## clean RuAl(110) surface, reacted SiHCl3 (split into Cl2Si (on Ru), H (on Ru) and Cl (on Al and Ru)), coverage 1.00 × 10¹⁴ cm⁻²
r²SCAN on r²SCAN+rVV10 geometries results
remark: other products may be lower
WF after adsorption: 5.27 eV

## reaction BCl₃(OH₂)(g) + e⁻ → BCl₂(OH₂)⁺(g) + Cl⁻(g) + e⁻
B2GP-PLYP-D3(BJ)//ωB97X-D3(BJ) results
remark: not checked against measurements
thermochemical threshold at 0 K: 7.01 eV

## GaN(101̄0) with one NH₂ on each top Ga and one H on each top N, with adsorbed NH₃, intact molecule, surface coverage 1.01 nm^-2
r²SCAN+rVV10 results
net Bader charge of the adsorbate: -0.01 e
VL shift upon adsorption: -0.19 eV

## wurtzite zinc(II) oxide (P6₃mc), Ni at the Zn position, charge-state-specific ground-state geometry
HSE results
remark: not checked against measurements
V_rel (q = 0): -0.2 Å3
strain derivative of the formation energy in charge state 0 under tensile biaxial strain in the (001) plane: -14 meV/%
strain sensitivity of the defect formation energy under [100] uniaxial tensile stress, signed minimum over orientations (q = 0): -9 meV/%
dE_f/dε for uniaxial stress ∥ [100] (ε > 0 in tension, q = 0, max. over orientations): 7 meV/%

## Σ37 (610)[001] symmetric tilt grain boundary in fcc Ir
LAK + Landauer transport results
remark: the same calculation in r2SCAN missed its lab check
resistance-area product: 0.505 fΩ m²
mean electron reflection probability: 50.2 %
Landauer conductance per unit area: 0.9954 ×10¹⁵ S/m²

## Ti(OMe)4 adsorbed on bare α-Al2O3(0001), intact molecule, surface coverage 0.73 nm^-2
r²SCAN+rVV10 results
distortion energy of the surface on adsorption: 1.55 eV
adsorbate distortion energy: 3.45 eV
interaction energy of the deformed adsorbate and surface: -10.47 eV
change in nonlocal dispersion energy on adsorption: -0.71 eV

## amorphous Ta2O5 with 4.7 OH per nm², reaction Mo(CO)6 → Mo(CO)5* + CO, 1.27 nm² cell, gas at 10 Pa
transition-state theory on ωB97M-V//r²SCAN+rVV10 results
remark: r2SCAN+rVV10 missed its lab check on sticking probabilities; one patch of a glass that a learned potential made; the slab has a lower form
Arrhenius activation energy E_a with the adsorbed state as initial state, T = 250 °C: 1.24 eV
log10 of the forward rate constant from the adsorbed state (s⁻¹) at 250 °C: 1.1
log10 of the backward rate constant (s⁻¹) at 250 °C: 6.4
base-10 logarithm of the reactive sticking coefficient, 250 °C: -9.0

## Si(111) surface with each topmost Si atom bonded to one H atom, etch step (*Si)SiH(OH)2 + HF(g) → *SiH + SiHF(OH)2(g) (HF breaking the last Si-Si back bond), computational cell spanning 1.15 nm² in the surface plane
r²SCAN+rVV10 results
remark: this method missed its lab check on barriers
E(TS) − E(adsorbed reactants): 1.51 eV
barrier height relative to the separated reactants: 1.00 eV
E(TS) − E(adsorbed products): 2.62 eV

## amorphous AlOF (a-AlOF), reaction Al(TMEDA)* + 3 F* → Al vacancy + AlF3(TMEDA)(g) (TMEDA = tetramethylethylenediamine) at a top Al atom (originally bonded to 4 F and 2 O), after surface restructuring, in a cell of 1.39 nm²
rev-vdW-DF2//r²SCAN+rVV10 results
remark: not checked against measurements; a state may be metastable; one site of one small amorphous model
E_des of the etch product: 4.09 eV

## am-Ga₂O₃, O atom (bonded to 3 Ga; 2.72 Å from the defect) at interstitial H (charge +1; as a hydroxyl; nearest metals Ga at 2.5 Å, Ga at 2.6 Å, Ga at 2.6 Å, Ga at 3.2 Å and Ga at 3.3 Å)
LAK on r²SCAN geometries results
remark: such values missed their lab check; a learned potential made the glass
oxygen-17 quadrupolar coupling C_Q: 4.49 MHz

## wurtzite aluminum nitride, Ge at the N position, charge 0, spin 1/2, about C1 symmetry, nucleus: Al with 4 N at 1.87 to 1.90 Å, 4.83 Å from the atom with the most spin
HSE results
remark: rough, as it's sensitive to the k-mesh; the isotropic part lacks core polarization
aluminum-27 A-tensor principal value closest to zero: 3.70 MHz
intermediate-magnitude principal component of A(²⁷Al): 3.76 MHz
largest-magnitude principal value of the ²⁷Al hyperfine tensor: 8.86 MHz

## gas-phase DEA reaction CoFCl + e⁻ → CoCl⁻ + F
B2GP-PLYP-D3(BJ)//ωB97X-D3(BJ) results
remark: not checked against measurements
thermochemical threshold at 0 K: 3.78 eV

## amorphous In-Ga-Zn-O (In:Ga:Zn = 1:4:1), Zn atom (bonded to 5 O at 1.97 to 2.12 Å), sample 2, generated by quenching, no defect introduced
HSE06 on r²SCAN geometries results
remark: such values missed their lab check; a learned potential made the glass
C_Q (e²qQ/h) of ⁶⁷Zn: 14.7 MHz

## As1 La1 N1 Ni2 (Cmcm), r2SCAN-optimized geometry with lattice parameters a < c < b
PBEsol + Boltzmann transport with a constant relaxation time results
remark: the same calculation in r2SCAN missed its lab check on Hall coefficients for a constant mean free path; a component's sign depends on the scattering that is assumed
weak-field ordinary Hall coefficient at 295 K with the magnetic field along the a axis: -1.01 ×10⁻¹⁰ m³/C
initial slope dρ_H/dB of the ordinary Hall resistivity for B ∥ b at 295 K (negative if electron-like): 0.219 ×10⁻¹⁰ m³/C
ordinary Hall resistivity per unit field ρ_H/B at 295 K for weak B along c (negative for electron-like conduction): -2.43 ×10⁻¹⁰ m³/C
ordinary ⟨R_H⟩ (295 K, B → 0, orientation average): -1.07 ×10⁻¹⁰ m³/C

## tetragonal perovskite barium titanium oxide, B at the Ti position
r²SCAN with HSE06 band edges results
remark: the perfect host is probably unstable at 0 K; the host's gap is unsure; the carriers probably lie mostly on the host's atoms; this method missed its lab check
trap level E_t − E_v (+3/+2): 0.41 eV
trap depth E_c − E_t (+3/+2): 2.90 eV

## rutile GeO2 (P42/mnm), interstitial C
r²SCAN with HSE06 band edges results
remark: a lower state may be missing; an unsure finite-size correction; the host's gap may be too narrow
trap level E_t − E_v (+4/+2): 1.79 eV
trap depth E_c − E_t (+4/+2): 1.96 eV

## interstitial H at the coincidence interface of Al-terminated θ-CuAl2(001) with TiN(001), solute coverage 1 atom per 0.72 nm², 1:4 coincidence cell, 0° rotation, TiN strained 0.3% and 0.3%
RPBE results
remark: not checked against measurements; an idealized interface, with no sites tried inside the TiN
segregation energy at the most stable site, relative to an interstitial site in bulk CuAl₂ (negative = favourable): -0.38 eV

## CH₃CH₂C* dissociation to CH₃CHC* + H* at the (110) surface of molybdenum
rev-vdW-DF2 results
carbon-hydrogen distance in the activated complex (bond being broken): 1.58 Å
ν‡ (magnitude of the imaginary frequency, fixed slab): 905 cm^-1
Q_ads^TS (Bader, net): -1.05 e
ZPE correction to the forward barrier: -0.15 eV

## gaseous FeCl2(CO)2, name: dicarbonyldichloroiron
ωB97M-V//ωB97X-D3(BJ) results
Fe 3d contribution to the orbital from which the electron is removed in vertical ionisation: 89 %
C 2p contribution to the orbital from which the electron is removed in vertical ionisation: 5 %
r.m.s. radius of the orbital that loses an electron on vertical ionisation: 1.1 Å

## surface reaction NO(ads) → N(ads) + O(ads) on Si-terminated Mo₃Si(110)
r²SCAN+rVV10//rev-vdW-DF2 results
remark: the same calculation in rev-vdW-DF2 missed its lab check; the saddle has no imaginary mode on a rigid slab
barrier height from the adsorbed reactant to the transition state: 0.22 eV

## gas-phase ion-pair formation e⁻ + SiCl(OMe)3 → SiCl(OMe)2⁻ + OCH3⁺ (rearranged) + e⁻
ωB97M-V//ωB97X-D3(BJ) results
remark: not checked against measurements
thermochemical threshold at 0 K: 10.27 eV

## W_6 cluster on 1L-WS₂, unreacted on the surface
r²SCAN+rVV10 results
remark: this method missed its lab check
energy of the heaped or upright form less the flat-lying form: -3.28 eV

## beta-Si₃N₄ (0001) surface, 6.0 NH₂/nm² + 6.0 NH/nm², reaction N-SiH(NMe2)2* + NH3 → N-SiH(NH2)(NMe2)* + HNMe2 (co-reactant's ligand exchange; following N-H* + SiH(NMe2)3 → N-SiH(NMe2)2* + HNMe2; the grafted Si is bonded to one NH of the surface), cell cross-section 1.50 nm² parallel to the surface
r²SCAN+rVV10 results
length of the newly formed Si-N bond in the product: 1.71 Å

## amorphous HfO2 with 6.7 OH per nm², methoxo(methyl)bis(methylcyclopentadienyl)hafnium adsorbed on a full inhibitor layer of trimethoxy(propyl)silane (bound by Si(nPr)(OMe)3 + H* → SiC5H13O2* + CH4O; 2.5 per nm²), less one molecule per cell,, 1.19 nm² cell
transition-state theory on HSE06-D3(BJ)//r²SCAN+rVV10 results
remark: not checked against measurements; one patch of a glass that a learned potential made; with estimated vibrations
Arrhenius E_des for intact molecular desorption at 250 °C: 1.10 eV
log10 of the first-order rate constant for molecular desorption in s⁻¹ at 150 °C: 5.7
log10 of the first-order rate constant for molecular desorption in s⁻¹ at 250 °C: 8.2
log10 of the first-order rate constant for molecular desorption in s⁻¹ at 350 °C: 9.9

## wurtzite AlN containing 16.7 at.% yttrium relative to total cations, (0001) film, -2% biaxial strain, one Al₄₀Y₈N₄₈ SQS, lowest-barrier unconstrained switching path found, 48 f.u.
HSE06 on r²SCAN+rVV10 geometries results
calculated E_g (at the transition state): 4.17 eV

## zinc-blende indium(III) phosphide, F at the P position
HSE results
lowest stable charge state: 0.00 e

## amorphous In-Ga-Zn-O (In:Ga:Zn = 2:2:1), In atom (bonded to 6 O; 3.98 Å from the defect) at interstitial H (charge -1; as H on metal; nearest metals Zn at 1.6 Å, In at 2.0 Å, In at 3.3 Å, Ga at 3.4 Å and In at 3.6 Å)
r²SCAN results
remark: not checked against measurements; a learned potential made the glass; usually not the lowest form at this charge; includes a lasting rearrangement of the glass; without the cell's charged background, about 0.2 eV higher per unit of positive charge; with the core hole its sign may differ
initial-state In 1s core-level shift (CLS) from the mean In binding energy in the defect-free film: -0.23 eV
initial-state In 1s core-level shift (CLS) from the same atom's binding energy in the pristine structure: -0.07 eV

## GaP (F-43m), Si on Ga's site at the intrinsic stacking fault on (111), charge +1, relative to its site in the bulk on the polar fault's lower-energy side
HSE06 on r²SCAN geometries (VASP) results
remark: not checked against measurements; uncertain by about 0.005 eV from the potential step across the fault
relative energy of the site with local hexagonal stacking 0.4 Å from the fault midplane on the cation-face side: 0.006 eV
relative defect energy ΔE at a hexagonal (h) site 2.8 Å from the fault mid-plane towards the anion-polar face: 0.021 eV
site energy at 3.6 Å from the fault center toward the cation face (cubic stacking): -0.012 eV

## amorphous InGaZnO4 of low density (4.75 g/cm³), Zn atom (with a share of the trapped electrons; neighbours O at 1.92, 2.09 and 2.09 Å; nearest metal Zn at 2.32 Å; 2.51 Å from the defect) at interstitial H (charge -1; as a hydroxyl; nearest metals Zn at 2.4 Å, Zn at 2.4 Å, Zn at 2.5 Å, Zn at 2.5 Å and Ga at 2.6 Å)
LAK on r²SCAN geometries results
remark: such values missed their lab check; a learned potential made the glass; it may ionize in a larger cell; metals trap two of the electrons, and in HSE06 such forms are almost never as stable as charge +1
C_Q (e²qQ/h) of ⁶⁷Zn: -22.9 MHz
asymmetry parameter η of the electric field gradient tensor: 0.60

## V_O defect in the interface region of a-HfO₂ on a-InGaZnO₄, interface 1, depth 5.7 Å into a-HfO₂, first shell of 3 Hf, Fermi energy at the a-InGaZnO₄ VBM, molecular O₂ as reference
HSE results
remark: one site in one model; a lower structure may be missing; not checked against measurements
formation energy of the +2 charge state: -3.48 eV

## the gas-phase dissociative electron attachment e⁻ + RhCl(CO)3 → RhCl(CO)2⁻ + CO
r²SCAN-D4//ωB97X-D3(BJ) results
remark: not checked against measurements
thermochemical threshold at 0 K: -0.95 eV

## amorphous In-Ga-Zn-O (In:Ga:Zn = 1:3:2), O atom (bonded to 1 In, 1 Ga and 2 Zn; 3.39 Å from the defect) at an O vacancy holding one H (charge +1; as H on metal; the missing O was bonded to 2 Ga and 1 Zn; nearest metals Ga at 1.9 Å, Zn at 1.9 Å, Ga at 2.4 Å, Ga at 3.7 Å and Zn at 3.9 Å)
r²SCAN results
remark: such values missed their lab check; a learned potential made the glass
oxygen-17 quadrupolar coupling C_Q: -1.62 MHz
asymmetry parameter η of the electric field gradient tensor: 0.79